Calculated properties

Ag2TaNbO6 (R3), biaxially strained by +1.5% in the (0001) plane / DFT-PBEsol / strain perpendicular to the (0001) plane -1.633 %
SnAl2HfO6 (P4/mmm) / HSE06@PBE / calculated min. direct gap 3.147 eV
Ta3WSe8 (Imm2) / PBE+D3(BJ) / mass density 8.945 g cm⁻³ / mean distance to the closest neighbouring atom 2.574 angstrom / cell parameter a 3.388 angstrom / cell length b 25.33 angstrom / c-axis length 5.876 angstrom / avg. NN distance at the Ta site (6 neighbors) 2.588 angstrom; vs observed: W0.25Ta0.75Se2 (alloy, CdCl2 type, R-3m): density 8.79 g/cm³ (powder, X-ray density)
SiGe5N8 (Cc), biaxially strained by -0.8% in the (001) plane / DFT-PBEsol (remark: doubtful) / direction-averaged hole mass mh (harmonic mean) 1.555 m_e
Ga4TeSe2S (P3m1) / r2SCAN+rVV10 / lowest zone-center optical phonon frequency (negative if imaginary) 25.16 cm⁻¹
Cd2HgTe3 (C222_1) / Stillinger-Weber (force field) / total energy with respect to the I-4m2-ordered phase -0.002 meV per atom
TaNbN2 (Pm), +1% uniaxial strain along [100] / rev-vdW-DF2 / calculated energy gap 0.0 eV
MgCd2Zn3O6 (P3m1), +2% biaxial strain in the (0001) plane / DFT-HSE06 / calculated min. direct gap 1.657 eV